1. ScCoB<sub>4</sub> in Pbam: DFT (r2SCAN) mean on-site force constant Φ<sub>ii</sub> of Sc 174 N/m, mean on-site force constant Φ<sub>ii</sub> of Co 249 N/m, mean on-site force constant Φ<sub>ii</sub> of B 283 N/m
2. Y2CuAuO4 in P-6m2: DFT (r2SCAN) mean on-site force constant Φ<sub>ii</sub> of Y 213 N/m, mean on-site force constant Φ<sub>ii</sub> of Cu 184 N/m, mean on-site force constant Φ<sub>ii</sub> of Au 176 N/m, mean on-site force constant Φ<sub>ii</sub> of O 197 N/m
3. La<sub>2</sub>FeAlO<sub>6</sub> in R-3: r²SCAN+U mean on-site force constant Φ<sub>ii</sub> of La 180 N/m, mean on-site force constant Φ<sub>ii</sub> of Fe 270 N/m, mean on-site force constant Φ<sub>ii</sub> of Al 299 N/m, mean on-site force constant Φ<sub>ii</sub> of O 181 N/m
4. Ag2SiTe3 in Cmc21: r²SCAN+rVV10 mean on-site force constant Φ<sub>ii</sub> of Ag 52 N/m, mean on-site force constant Φ<sub>ii</sub> of Si 167 N/m, mean on-site force constant Φ<sub>ii</sub> of Te 118 N/m